Computed values

Q: What does dielectric-dependent PBE0 give for the a-Hf0.7Lu0.3O1.85/MoSe2 monolayer insulator-semiconductor interface (remark: a learned potential made the glass; this method failed its lab check)?
A: The computed Eg,ins is 6.101 eV.

Q: What does dielectric-dependent PBE0 give for amorphous P0.6Ho0.4O2.1 on GaN (remark: a learned potential made the glass; 4f levels left out)?
A: The computed Eg,ins is 8.563 eV.

Task: estimate the dielectric-dependent PBE0 result for amorphous Sc0.9Mg0.1O1.45 on monolayer MoTe2 (remark: a learned potential made the glass; this method failed its lab check).
Answer: computed Eg,ins 5.964 eV

Q: What does dielectric-dependent PBE0 give for the a-HfO2/InGaP2 insulator-semiconductor interface (remark: a learned potential made the glass; this method failed its lab check)?
A: The computed Eg,ins is 6.232 eV.

Task: estimate the dielectric-dependent PBE0 result for the a-Zn0.9Hf0.1O0.8N0.2/Ge insulator-semiconductor interface (remark: a learned potential made the glass; this method failed its lab check).
Answer: computed Eg,ins 2.528 eV

Q: What does dielectric-dependent PBE0 give for the a-Hf2La2O7/GaN insulator-semiconductor interface (remark: a learned potential made the glass)?
A: The computed Eg,ins is 5.766 eV.

Task: estimate the dielectric-dependent PBE0 result for the a-Ta2O5/GaAs insulator-semiconductor interface (remark: a learned potential made the glass; this method failed its lab check).
Answer: computed Eg,ins 5.679 eV

Q: What does dielectric-dependent PBE0 give for amorphous Sr0.9Hf0.1O1.1 on monolayer WS2 (remark: a learned potential made the glass; this method failed its lab check)?
A: The computed Eg,ins is 4.348 eV.

Q: What does dielectric-dependent PBE0 give for amorphous Al0.5Ga0.5O0.91N0.39 on monolayer WS2 (remark: a learned potential made the glass; this method failed its lab check)?
A: The computed Eg,ins is 4.278 eV.

Task: estimate the dielectric-dependent PBE0 result for the a-Zr0.9Ga0.1O1.95/GaN insulator-semiconductor interface (remark: a learned potential made the glass).
Answer: computed Eg,ins 5.646 eV

Q: What does dielectric-dependent PBE0 give for amorphous Ga0.6La0.4O1.5 on 4H-SiC (remark: a learned potential made the glass)?
A: The computed Eg,ins is 5.196 eV.

Q: What does dielectric-dependent PBE0 give for the a-Al0.8Ta0.2O1.24N0.31/4H-SiC insulator-semiconductor interface (remark: a learned potential made the glass)?
A: The computed Eg,ins is 5.806 eV.

Task: estimate the dielectric-dependent PBE0 result for the a-Ta0.9Si0.1O2.45/Si insulator-semiconductor interface (remark: a learned potential made the glass; this method failed its lab check).
Answer: computed Eg,ins 5.789 eV

Task: estimate the dielectric-dependent PBE0 result for amorphous Ta2Ti2O9 on GaN (remark: a learned potential made the glass).
Answer: computed Eg,ins 5.152 eV

Q: What does dielectric-dependent PBE0 give for the a-Ga0.9Hf0.1O1.55/GaN insulator-semiconductor interface (remark: a learned potential made the glass)?
A: The computed Eg,ins is 4.872 eV.

Q: What does dielectric-dependent PBE0 give for the a-Zr0.6Si0.4O1.71N0.19/GaN insulator-semiconductor interface (remark: a learned potential made the glass)?
A: The computed Eg,ins is 6.046 eV.